Calculated properties

PET-OMat-S (machine-learned potential) predicts that Sc3MnCu2Pb3 (space group Amm2) (remark: doubtful: the cell and its end members may not have kept one structure) has a formation energy referenced to the P6̄2m phases of ScCuPb and ScMnPb of 8.152 meV atom⁻¹.